Relaxed structures from a DFT study of Hf on Ir's site at the 1/2⟨110⟩ 60° dislocation in Ir (Fm-3m)

They can include metastable forms and reference structures, such as a clean host or a free molecule. Learned potentials proposed many of the starting structures, and made any amorphous part.

The defect in the dipole's cell (HfIr629), relaxed in PBEsol with the first 417 atoms held:
630
Lattice="41.2196 0 -0.6772 1.2199 26.5685 0.7014 0 0 8.1259" pbc="T T T"
Ir 34.02 0.874 -0.262
Ir 29.19 1.041 -0.292
Ir 24.336 1.26 -0.314
Ir 38.848 0.854 -0.192
Ir 35.643 3.057 -0.193
Ir 30.854 3.17 -0.224
Ir 26.027 3.374 -0.24
Ir 32.51 5.323 -0.163
Ir 27.737 5.492 -0.171
Ir 22.82 5.698 -0.175
Ir 40.429 3.069 -0.131
Ir 37.247 5.254 -0.142
Ir 24.94 7.872 -0.109
Ir 20.484 8.04 -0.073
Ir 26.536 10.019 -0.053
Ir 16.011 7.983 0.024
Ir 21.998 10.23 -0.01
Ir 23.564 12.403 0.025
Ir 17.475 10.246 0.074
Ir 19.005 12.484 0.07
Ir 15.953 14.682 0.139
Ir 20.551 14.695 0.09
Ir 22.118 16.889 0.12
Ir 12.946 10.178 0.213
Ir 14.444 12.432 0.158
Ir 11.351 14.57 0.23
Ir 23.715 19.074 0.159
Ir 25.382 21.24 0.206
Ir 11.497 7.925 0.259
Ir 9.859 12.287 0.304
Ir 27.056 23.379 0.269
Ir 28.732 25.497 0.338
Ir 23.893 25.694 0.313
Ir 8.376 9.992 0.387
Ir 5.27 12.09 0.448
Ir 6.76 14.384 0.36
Ir 2.274 7.549 0.544
Ir 6.922 7.704 0.468
Ir 3.773 9.811 0.503
Ir 2.463 0.949 0.604
Ir 3.997 3.19 0.607
Ir 0.762 5.301 0.563
Ir 5.506 5.436 0.586
Ir 7.292 1.122 0.678
Ir 8.803 3.365 0.669
Ir 10.305 5.602 0.677
Ir 12.145 1.304 0.775
Ir 17.028 1.386 0.948
Ir 13.699 3.519 0.879
Ir 21.9 1.357 1.022
Ir 18.641 3.585 1.041
Ir 36.431 0.846 1.119
Ir 31.609 0.943 1.074
Ir 26.766 1.15 1.052
Ir 33.252 3.097 1.143
Ir 28.447 3.265 1.122
Ir 23.597 3.489 1.104
Ir 15.245 5.711 1.092
Ir 38.034 3.048 1.187
Ir 34.88 5.274 1.2
Ir 39.614 5.263 1.228
Ir 30.131 5.398 1.186
Ir 25.317 5.599 1.183
Ir 20.22 5.746 1.175
Ir 27.206 7.746 1.238
Ir 18.258 8.008 1.315
Ir 22.705 7.995 1.259
Ir 24.265 10.141 1.319
Ir 2.131 25.277 1.271
Ir 19.733 10.259 1.379
Ir 21.284 12.469 1.398
Ir 22.851 14.649 1.43
Ir 5.482 23.209 1.39
Ir 6.988 25.452 1.382
Ir 13.752 7.978 1.495
Ir 15.216 10.219 1.49
Ir 16.726 12.467 1.462
Ir 13.652 14.636 1.533
Ir 18.251 14.704 1.465
Ir 24.428 16.827 1.468
Ir 15.171 16.891 1.512
Ir 19.802 16.921 1.481
Ir 12.038 19.034 1.535
Ir 16.707 19.131 1.51
Ir 21.382 19.122 1.511
Ir 8.789 21.141 1.481
Ir 13.537 21.285 1.504
Ir 18.272 21.353 1.531
Ir 10.291 23.387 1.456
Ir 15.081 23.522 1.514
Ir 11.82 25.629 1.454
Ir 12.154 12.372 1.579
Ir 9.054 14.484 1.645
Ir 10.546 16.768 1.584
Ir 7.398 18.868 1.626
Ir 23.007 21.306 1.554
Ir 24.653 23.467 1.613
Ir 19.867 23.557 1.579
Ir 16.652 25.742 1.564
Ir 21.483 25.749 1.647
Ir 9.222 7.81 1.74
Ir 10.664 10.097 1.656
Ir 7.565 12.187 1.735
Ir 5.95 16.577 1.71
Ir 26.309 25.604 1.682
Ir 6.079 9.893 1.807
Ir 0.049 0.886 1.904
Ir 1.602 3.119 1.934
Ir 3.131 5.362 1.928
Ir 4.603 7.618 1.871
Ir 4.875 1.031 1.997
Ir 6.399 3.274 1.99
Ir 7.892 5.521 1.958
Ir 9.719 1.218 2.072
Ir 11.224 3.461 2.081
Ir 14.583 1.353 2.225
Ir 19.468 1.397 2.347
Ir 16.165 3.555 2.34
Ir 12.782 5.647 2.277
Ir 34.02 0.874 2.447
Ir 29.19 1.041 2.416
Ir 24.336 1.26 2.395
Ir 21.138 3.581 2.435
Ir 38.848 0.854 2.517
Ir 35.643 3.057 2.515
Ir 30.854 3.17 2.485
Ir 26.027 3.374 2.469
Ir 32.51 5.323 2.546
Ir 27.737 5.492 2.538
Ir 17.706 5.741 2.507
Ir 22.82 5.698 2.534
Ir 40.429 3.069 2.577
Ir 37.247 5.254 2.567
Ir 24.94 7.872 2.6
Ir 20.484 8.04 2.636
Ir 16.011 7.983 2.732
Ir 26.536 10.019 2.656
Ir 21.998 10.23 2.698
Ir 23.564 12.403 2.733
Ir 4.559 25.355 2.693
Ir 17.475 10.246 2.783
Ir 19.005 12.484 2.778
Ir 15.953 14.682 2.848
Ir 20.551 14.695 2.799
Ir 17.486 16.921 2.847
Ir 22.118 16.889 2.828
Ir 6.395 21.055 2.807
Ir 11.166 21.22 2.848
Ir 7.888 23.301 2.78
Ir 12.688 23.464 2.837
Ir 9.407 25.544 2.772
Ir 12.946 10.178 2.922
Ir 14.444 12.432 2.867
Ir 11.351 14.57 2.938
Ir 12.857 16.839 2.896
Ir 9.711 18.96 2.923
Ir 14.371 19.093 2.871
Ir 19.045 19.142 2.863
Ir 23.715 19.074 2.867
Ir 25.382 21.24 2.915
Ir 15.905 21.333 2.87
Ir 20.639 21.343 2.898
Ir 17.475 23.554 2.904
Ir 14.233 25.7 2.857
Ir 11.497 7.925 2.968
Ir 9.859 12.287 3.013
Ir 8.244 16.68 2.993
Ir 27.056 23.379 2.977
Ir 22.258 23.529 2.953
Ir 28.732 25.497 3.046
Ir 23.893 25.694 3.022
Ir 19.07 25.762 2.969
Ir 8.376 9.992 3.096
Ir 6.76 14.384 3.069
Ir 6.922 7.704 3.177
Ir 3.773 9.811 3.212
Ir 5.27 12.09 3.156
Ir 2.463 0.949 3.312
Ir 3.997 3.19 3.316
Ir 0.762 5.301 3.272
Ir 5.506 5.436 3.295
Ir 2.274 7.549 3.253
Ir 7.292 1.122 3.386
Ir 8.803 3.365 3.377
Ir 10.305 5.602 3.386
Ir 12.145 1.304 3.484
Ir 13.699 3.519 3.587
Ir 17.028 1.386 3.657
Ir 21.9 1.357 3.731
Ir 18.641 3.585 3.749
Ir 36.431 0.846 3.828
Ir 31.609 0.943 3.783
Ir 26.766 1.15 3.761
Ir 28.447 3.265 3.831
Ir 23.597 3.489 3.813
Ir 15.245 5.711 3.801
Ir 38.034 3.048 3.895
Ir 33.252 3.097 3.852
Ir 34.88 5.274 3.908
Ir 39.614 5.263 3.937
Ir 30.131 5.398 3.894
Ir 25.317 5.599 3.892
Ir 20.22 5.746 3.883
Ir 27.206 7.746 3.947
Ir 18.258 8.008 4.023
Ir 22.705 7.995 3.968
Ir 24.265 10.141 4.028
Ir 2.131 25.277 3.98
Ir 19.733 10.259 4.088
Ir 21.284 12.469 4.106
Ir 22.851 14.649 4.139
Ir 5.482 23.209 4.098
Ir 6.988 25.452 4.091
Ir 13.752 7.978 4.203
Ir 15.216 10.219 4.199
Ir 16.726 12.467 4.17
Ir 13.652 14.636 4.241
Ir 18.251 14.704 4.174
Ir 24.428 16.827 4.177
Ir 15.171 16.891 4.221
Ir 19.802 16.921 4.19
Ir 12.038 19.034 4.244
Ir 16.707 19.132 4.218
Ir 21.382 19.122 4.219
Ir 8.789 21.141 4.19
Ir 13.537 21.285 4.213
Ir 18.272 21.353 4.239
Ir 10.291 23.387 4.164
Ir 15.081 23.522 4.222
Ir 11.82 25.629 4.163
Ir 12.154 12.372 4.288
Ir 10.546 16.768 4.292
Ir 7.398 18.868 4.335
Ir 23.007 21.306 4.263
Ir 24.653 23.467 4.322
Ir 19.867 23.557 4.287
Ir 16.652 25.742 4.273
Ir 9.222 7.81 4.449
Ir 10.664 10.097 4.365
Ir 7.565 12.187 4.444
Ir 9.054 14.484 4.353
Ir 5.95 16.577 4.419
Ir 26.309 25.604 4.39
Ir 21.483 25.749 4.355
Ir 6.079 9.893 4.516
Ir 0.049 0.886 4.613
Ir 1.602 3.119 4.642
Ir 3.131 5.362 4.637
Ir 4.603 7.618 4.579
Ir 4.875 1.031 4.705
Ir 6.399 3.274 4.699
Ir 7.892 5.521 4.667
Ir 9.719 1.218 4.78
Ir 11.224 3.461 4.79
Ir 14.583 1.353 4.933
Ir 16.165 3.555 5.048
Ir 12.782 5.647 4.985
Ir 29.19 1.041 5.125
Ir 24.336 1.26 5.103
Ir 19.468 1.397 5.056
Ir 21.138 3.581 5.144
Ir 34.02 0.874 5.156
Ir 38.848 0.854 5.226
Ir 35.643 3.057 5.224
Ir 30.854 3.17 5.194
Ir 26.027 3.374 5.178
Ir 27.737 5.492 5.246
Ir 17.706 5.741 5.216
Ir 22.82 5.698 5.243
Ir 40.429 3.069 5.286
Ir 32.51 5.323 5.254
Ir 37.247 5.254 5.275
Ir 24.94 7.872 5.308
Ir 20.484 8.04 5.344
Ir 16.011 7.983 5.441
Ir 26.536 10.019 5.365
Ir 21.998 10.23 5.407
Ir 23.564 12.403 5.442
Ir 4.559 25.355 5.402
Ir 17.475 10.246 5.492
Ir 19.005 12.484 5.487
Ir 20.551 14.695 5.508
Ir 22.118 16.889 5.537
Ir 6.395 21.055 5.516
Ir 7.888 23.301 5.489
Ir 12.688 23.464 5.546
Ir 9.407 25.544 5.481
Ir 12.946 10.178 5.63
Ir 14.444 12.432 5.576
Ir 11.351 14.57 5.647
Ir 15.953 14.682 5.556
Ir 12.857 16.839 5.605
Ir 17.486 16.921 5.556
Ir 9.711 18.96 5.631
Ir 14.371 19.093 5.58
Ir 19.045 19.142 5.572
Ir 23.715 19.074 5.576
Ir 11.166 21.22 5.557
Ir 25.382 21.24 5.623
Ir 15.905 21.333 5.579
Ir 20.639 21.343 5.607
Ir 17.475 23.554 5.613
Ir 14.233 25.7 5.565
Ir 11.497 7.925 5.676
Ir 9.859 12.287 5.722
Ir 8.244 16.68 5.702
Ir 27.056 23.379 5.686
Ir 22.258 23.529 5.662
Ir 23.893 25.694 5.73
Ir 19.07 25.762 5.678
Ir 8.376 9.992 5.804
Ir 6.76 14.384 5.778
Ir 28.732 25.497 5.755
Ir 6.922 7.704 5.885
Ir 3.773 9.811 5.921
Ir 5.27 12.09 5.865
Ir 2.463 0.949 6.021
Ir 3.997 3.19 6.024
Ir 0.762 5.301 5.981
Ir 5.506 5.436 6.003
Ir 2.274 7.549 5.961
Ir 7.292 1.122 6.095
Ir 8.803 3.365 6.086
Ir 10.305 5.602 6.094
Ir 12.145 1.304 6.192
Ir 13.699 3.519 6.296
Ir 17.028 1.386 6.366
Ir 21.9 1.357 6.439
Ir 36.431 0.846 6.537
Ir 31.609 0.943 6.492
Ir 26.766 1.15 6.47
Ir 28.447 3.265 6.539
Ir 23.597 3.489 6.521
Ir 18.641 3.585 6.458
Ir 15.245 5.711 6.509
Ir 38.034 3.048 6.604
Ir 33.252 3.097 6.561
Ir 34.88 5.274 6.617
Ir 39.614 5.263 6.645
Ir 30.131 5.398 6.603
Ir 25.317 5.599 6.6
Ir 20.22 5.746 6.592
Ir 27.206 7.746 6.655
Ir 18.258 8.008 6.732
Ir 22.705 7.995 6.677
Ir 24.265 10.141 6.737
Ir 2.131 25.277 6.689
Ir 19.733 10.259 6.796
Ir 21.284 12.469 6.815
Ir 22.851 14.649 6.848
Ir 5.482 23.209 6.807
Ir 6.988 25.452 6.799
Ir 13.752 7.978 6.912
Ir 15.216 10.219 6.908
Ir 16.726 12.467 6.879
Ir 18.251 14.704 6.882
Ir 24.428 16.827 6.886
Ir 15.171 16.891 6.929
Ir 19.802 16.921 6.899
Ir 16.707 19.132 6.927
Ir 21.382 19.122 6.928
Ir 8.789 21.141 6.899
Ir 13.537 21.285 6.922
Ir 18.272 21.353 6.948
Ir 10.291 23.387 6.873
Ir 15.081 23.522 6.931
Ir 11.82 25.629 6.871
Ir 12.154 12.372 6.997
Ir 13.652 14.636 6.95
Ir 10.546 16.768 7.001
Ir 7.398 18.868 7.043
Ir 12.038 19.034 6.952
Ir 23.007 21.306 6.971
Ir 24.653 23.467 7.03
Ir 19.867 23.557 6.996
Ir 16.652 25.742 6.982
Ir 10.664 10.097 7.074
Ir 9.054 14.484 7.062
Ir 5.95 16.577 7.128
Ir 26.309 25.604 7.099
Ir 21.483 25.749 7.064
Ir 9.222 7.81 7.158
Ir 6.079 9.893 7.224
Ir 7.565 12.187 7.153
Ir 0.049 0.886 7.322
Ir 3.131 5.362 7.346
Ir 4.603 7.618 7.288
Ir 4.875 1.031 7.414
Ir 1.602 3.119 7.351
Ir 6.399 3.274 7.407
Ir 7.892 5.521 7.376
Ir 9.719 1.218 7.489
Ir 11.224 3.461 7.498
Ir 14.583 1.353 7.642
Ir 12.782 5.647 7.694
Ir 19.468 1.397 7.765
Ir 16.165 3.555 7.757
Ir 21.138 3.581 7.852
Ir 17.706 5.741 7.925
Ir 4.559 25.355 8.11
Ir 6.395 21.055 8.225
Ir 7.888 23.301 8.198
Ir 9.407 25.544 8.19
Ir 12.857 16.839 8.313
Ir 17.486 16.921 8.265
Ir 9.711 18.96 8.34
Ir 14.371 19.093 8.289
Ir 19.045 19.142 8.28
Ir 11.166 21.22 8.266
Ir 15.905 21.333 8.287
Ir 20.639 21.343 8.316
Ir 12.688 23.464 8.254
Ir 17.475 23.554 8.321
Ir 14.233 25.7 8.274
Ir 8.244 16.68 8.411
Ir 22.258 23.529 8.371
Ir 19.07 25.762 8.387
Ir 34.148 7.499 -0.119
Ir 38.822 7.466 -0.115
Ir 29.502 7.641 -0.119
Ir 35.734 9.696 -0.085
Ir 40.367 9.702 -0.111
Ir 31.114 9.808 -0.073
Ir 37.292 11.903 -0.065
Ir 38.819 14.142 -0.053
Ir 40.347 16.381 -0.075
Ir 41.808 18.63 -0.052
Ir 32.68 11.958 -0.034
Ir 28.115 12.179 -0.007
Ir 34.254 14.138 0.002
Ir 29.705 14.346 0.036
Hf 35.821 16.385 0.03
Ir 25.144 14.57 0.064
Ir 31.275 16.503 0.083
Ir 26.723 16.739 0.108
Ir 32.847 18.635 0.141
Ir 37.335 18.629 0.1
Ir 28.334 18.902 0.158
Ir 35.246 20.885 0.219
Ir 30.181 21.046 0.21
Ir 40.24 20.884 0.266
Ir 36.84 23.028 0.341
Ir 31.9 23.154 0.286
Ir 3.666 16.477 0.446
Ir 38.468 25.218 0.427
Ir 33.595 25.282 0.364
Ir 2.172 14.21 0.516
Ir 41.78 23.075 0.46
Ir 0.67 11.953 0.553
Ir 36.483 7.468 1.238
Ir 41.159 7.496 1.235
Ir 31.818 7.555 1.234
Ir 33.421 9.731 1.277
Ir 38.052 9.677 1.256
Ir 28.817 9.902 1.288
Ir 34.992 11.923 1.309
Ir 39.588 11.917 1.265
Ir 30.396 12.07 1.335
Ir 36.547 14.113 1.338
Ir 41.102 14.162 1.256
Ir 38.104 16.364 1.348
Ir 3.973 20.986 1.343
Ir 25.84 12.298 1.362
Ir 31.98 14.234 1.375
Ir 27.427 14.462 1.405
Ir 33.531 16.404 1.426
Ir 39.559 18.619 1.406
Ir 29.002 16.628 1.45
Ir 35.055 18.608 1.488
Ir 30.606 18.78 1.507
Ir 26.032 19 1.513
Ir 32.656 20.933 1.567
Ir 37.777 20.87 1.592
Ir 27.771 21.152 1.564
Ir 29.473 23.273 1.631
Ir 39.322 23.045 1.738
Ir 34.343 23.055 1.657
Ir 36.028 25.223 1.744
Ir 31.162 25.384 1.703
Ir 4.466 14.287 1.794
Ir 40.911 25.244 1.844
Ir 1.462 9.746 1.895
Ir 2.972 12.011 1.86
Ir 1.393 16.411 1.884
Ir 2.842 18.655 1.854
Ir 1.479 20.938 2.415
Ir 34.148 7.497 2.59
Ir 38.822 7.468 2.595
Ir 29.502 7.64 2.589
Ir 35.733 9.688 2.623
Ir 40.368 9.701 2.597
Ir 31.113 9.808 2.636
Ir 40.365 16.379 2.643
Ir 37.298 11.878 2.653
Ir 32.692 11.982 2.675
Ir 28.115 12.179 2.702
Ir 38.821 14.135 2.66
Ir 34.266 14.163 2.709
Ir 29.703 14.343 2.744
Ir 35.82 16.357 2.732
Ir 41.812 18.636 2.659
Ir 3.047 23.115 2.665
Ir 25.143 14.57 2.772
Ir 31.256 16.51 2.806
Ir 26.723 16.739 2.818
Ir 37.299 18.581 2.791
Ir 32.841 18.641 2.858
Ir 28.33 18.902 2.865
Ir 35.26 20.907 2.94
Ir 30.181 21.047 2.919
Ir 40.237 20.882 2.977
Ir 31.9 23.155 2.995
Ir 5.108 18.754 3.08
Ir 36.851 23.038 3.052
Ir 38.469 25.22 3.134
Ir 33.595 25.283 3.073
Ir 2.174 14.209 3.224
Ir 3.666 16.476 3.156
Ir 41.778 23.074 3.169
Ir 0.672 11.951 3.26
Ir 36.484 7.465 3.947
Ir 41.16 7.496 3.943
Ir 31.818 7.557 3.943
Ir 33.421 9.735 3.984
Ir 38.051 9.683 3.967
Ir 28.817 9.903 3.997
Ir 34.993 11.926 4.017
Ir 39.596 11.914 3.973
Ir 30.399 12.071 4.042
Ir 36.542 14.132 4.046
Ir 41.108 14.152 3.963
Ir 38.081 16.36 4.05
Ir 25.839 12.299 4.071
Ir 31.983 14.239 4.084
Ir 27.425 14.464 4.114
Ir 33.552 16.404 4.121
Ir 39.546 18.616 4.11
Ir 3.973 20.985 4.051
Ir 29.007 16.628 4.161
Ir 35.073 18.59 4.183
Ir 30.601 18.786 4.216
Ir 26.032 19.002 4.223
Ir 32.669 20.941 4.276
Ir 37.769 20.862 4.291
Ir 27.771 21.153 4.273
Ir 29.472 23.272 4.34
Ir 39.32 23.046 4.446
Ir 34.351 23.058 4.365
Ir 31.16 25.384 4.412
Ir 4.467 14.285 4.503
Ir 36.028 25.226 4.453
Ir 1.462 9.747 4.604
Ir 2.972 12.01 4.569
Ir 1.388 16.41 4.595
Ir 2.845 18.652 4.562
Ir 40.909 25.243 4.552
Ir 1.478 20.937 5.122
Ir 34.148 7.498 5.299
Ir 38.822 7.468 5.3
Ir 29.502 7.64 5.297
Ir 35.733 9.689 5.332
Ir 40.368 9.701 5.307
Ir 31.113 9.808 5.343
Ir 37.299 11.878 5.339
Ir 40.366 16.376 5.324
Ir 32.692 11.982 5.386
Ir 28.115 12.179 5.41
Ir 38.824 14.134 5.36
Ir 34.264 14.166 5.425
Ir 41.807 18.635 5.367
Ir 3.047 23.114 5.374
Ir 29.701 14.342 5.453
Ir 25.143 14.57 5.482
Ir 35.819 16.36 5.45
Ir 31.258 16.506 5.489
Ir 26.723 16.739 5.524
Ir 32.843 18.637 5.546
Ir 37.295 18.589 5.524
Ir 28.33 18.902 5.576
Ir 35.262 20.911 5.628
Ir 30.182 21.047 5.628
Ir 40.239 20.885 5.685
Ir 31.9 23.154 5.703
Ir 5.107 18.754 5.79
Ir 36.846 23.042 5.756
Ir 38.467 25.22 5.844
Ir 33.594 25.282 5.781
Ir 2.174 14.209 5.935
Ir 3.666 16.476 5.861
Ir 41.781 23.074 5.878
Ir 0.672 11.951 5.972
Ir 36.483 7.468 6.656
Ir 41.159 7.496 6.652
Ir 31.817 7.555 6.651
Ir 33.421 9.733 6.691
Ir 38.052 9.677 6.679
Ir 28.817 9.902 6.706
Ir 34.992 11.925 6.725
Ir 39.588 11.916 6.683
Ir 30.396 12.07 6.75
Ir 36.548 14.109 6.74
Ir 41.102 14.163 6.672
Ir 38.1 16.363 6.742
Ir 25.839 12.298 6.78
Ir 31.979 14.233 6.793
Ir 27.427 14.463 6.823
Ir 33.53 16.402 6.827
Ir 39.554 18.619 6.813
Ir 3.974 20.985 6.76
Ir 29.003 16.629 6.872
Ir 35.054 18.621 6.895
Ir 30.608 18.78 6.923
Ir 26.032 19 6.931
Ir 32.656 20.932 6.982
Ir 37.774 20.881 6.987
Ir 27.771 21.152 6.982
Ir 29.473 23.273 7.049
Ir 34.344 23.055 7.077
Ir 31.161 25.384 7.12
Ir 4.466 14.286 7.212
Ir 39.323 23.048 7.156
Ir 36.028 25.223 7.162
Ir 1.461 9.746 7.312
Ir 2.972 12.011 7.278
Ir 1.392 16.412 7.306
Ir 2.842 18.653 7.27
Ir 40.911 25.244 7.26
Ir 1.479 20.936 7.832
Ir 3.047 23.114 8.082
Ir 5.107 18.754 8.497
